DFT results

Formula & System & Theory & Remark & Infrared intensity (per cell, field normal to the surface) [km/mol] \\
\hline
(101) surface of α-cristobalite SiO2 with 4.9 Q³ silanols/nm² & band of the Si-O stretch of OH bonded to Hf and Si (one mode per cell) at the reacting site before the step O-Hf(NEtMe)(OH)2* + H2O → O-Hf(OH)3* + HNEtMe (earlier: Hf(NEtMe)4 binds at O-H and loses NEtMe as HNEtMe, then H2O replaces the grafted group's NEtMe with OH, releasing HNEtMe (twice)), 1.6 nm² cell & rev-vdW-DF2 & not checked against measurements & 71 \\